{"formula": "CoGaTeO6", "sg": "No. 102", "xc": "r2SCAN+U", "energy spacing of the two uppermost valence bands [eV]": 0.00}
{"formula": "NaPbGaF6", "sg": "No. 149", "xc": "r2SCAN", "energy spacing of the two uppermost valence bands [eV]": 1.46}